PBE predicts that cubic PtGe [#216] has a near-Fermi-level density of states (DOS, window half-width ≈ 0.2 eV) of 0.440 states/eV per atom, a ⟨v_F⟩ of 9.183 10⁵ m/s, an elastic modulus C11 of 100.9 GPa, an elastic modulus C12 of 99.64 GPa and an elastic modulus C44 of -1.15 GPa.